Calculated properties

1. L12 LaTl3, point defect Hg(Tl), 1/24 substitution: PBEsol DOS within ~0.4 eV of EF 0.444 states/eV per atom
2. GaAl2Sb2As (Imm2): PBE calculated energy band gap 0.4 eV
3. CaZrGa2Pb2 (Amm2), (010) surface, 8.7-Å-thick slab: PBE average nearest-neighbour interatomic distance 2.899 Å, separation of the film's two opposite outermost atomic planes 7.905 Å, closest atom–atom distance 2.637 Å
4. Ag2PbO2 (C2/c), point defect N(O), N doping level: 25%: PBE (remark: doubtful: the moment doesn't fit the electron count, so bands are partly filled on this k-mesh) cell spin magnetic moment 0.707 μ_B, maximum atom-resolved spin moment 0.238 μ_B
5. GaAlSe3 (Cm): PBEsol formation energy per atom -0.6 eV atom⁻¹
6. Sr2Sb2BiP (Imma): LAK (remark: doubtful: it includes the strain energy of another functional's geometry) formation energy per atom -0.6 eV atom⁻¹
7. Zn3SSe2 (P3m1), (11-20) surface, 8.0 Å film: PBE surface formation energy 0.3 J m-2
8. ordered Zr0.5Ti0.5O2 (I-4m2), neutral point defect Ti(Zr), 30 atoms per supercell, pure elements as reference: LAK (remark: doubtful: it includes the strain energy of another functional's geometry) E_f 1.1 eV